Simulation summary

(010)-oriented Br$_{2}$Li$_{5}$N surface in Immm, 14.9 Å film by HSE06 → electron affinity 1.54 eV
Tl2GeF6 in Fm-3m, (110) surface, 9.0 Å film by HSE06 → electron affinity 2.63 eV
BaAu2SiSe4 in I222, (001) surface, 8.2 Å film by r2SCAN+rVV10 → electron affinity 3.62 eV
CdZnSSe in Pmn21, (100) surface, 8.1 Å film by PBEsol+D3(BJ) → electron affinity 3.88 eV
(110)-oriented Ga$_{2}$SnTe surface in I$\bar{4}$2d, 10.9 Å film by HLE16 → electron affinity 4.52 eV
(010)-oriented AlNbO$_{7}$Sc$_{2}$ surface in Cm, 4.4 Å film by vdW-DF3-opt1 → electron affinity 2.43 eV
(001)-oriented F$_{8}$MgY$_{2}$ surface in C2/m, 12.9 Å film by SCAN → electron affinity 0.99 eV
CaCl$_{2}$O$_{2}$Pb$_{2}$, two-dimensional structure by PBEsol → electron affinity 3.02 eV
(100)-oriented CsCuNa$_{2}$S$_{2}$ surface in I4/mmm, 7.4 Å film by HSE12 (remark: doubtful: the cells may differ in a second way, such as a distortion that only some of them made, so their differences needn't come from the stated change) → electron affinity 1.87 eV
(110)-oriented Cl$_{6}$PdTl$_{2}$ surface in Fm$\bar{3}$m, 13.7 Å film by rev-vdW-DF2 → electron affinity 6.06 eV
(010)-oriented MgO$_{2}$Sn surface in Ama2, 9.3 Å film by r2SCAN+rVV10 → electron affinity 2.50 eV
GaAl2As3 in Cmc21, (110) surface, 12.0 Å film by LAK → electron affinity 3.60 eV
(100)-oriented AuI$_{7}$Pb$_{2}$ surface in P$\bar{1}$, 12.9 Å film by r2SCAN → electron affinity 5.04 eV
Cl$_{2}$PtTe, neutral Te vacancy in a sheet, 32-atom cell by r2SCAN+D3(BJ)-ATM (remark: doubtful) → electron affinity 5.13 eV
Al2BP3 in Imm2, (100) surface, 3.6 Å film by LDA → electron affinity 4.12 eV
(010)-oriented Ba$_{2}$HgPSb surface in P2$_{1}$/m, 11.7 Å film by LDA → electron affinity 3.36 eV